According to scalar-relativistic r²SCAN, an isolated neutral H–Cs atom pair (lowest electronic state found, the interaction energy over the bare nuclei's repulsion) (remark: not checked against measurements) has a φ(r = 2 Å) of -0.00340.